## clean strained Si(001)-(2×1), ε∥ = +1.5%, neutral N atom on Si's site, 2.44 nm² cell
r2SCAN+rVV10 results
remark: includes a rearrangement of the surface
mean length of the N atom's bonds to the host (in the top atomic layer): 1.82 Å
mean length of the N atom's bonds to the host (in the third atomic layer (between the dimer rows)): 1.84 Å
mean length of the N atom's bonds to the host (in the third atomic layer (under a dimer row)): 1.96 Å
mean length of the N atom's bonds to the host (in the fourth atomic layer (between the dimer rows)): 1.85 Å
mean length of the N atom's bonds to the host (in the fourth atomic layer (under a dimer row)): 1.83 Å
mean length of the N atom's bonds to the host (in the sixth atomic layer): 2.03 Å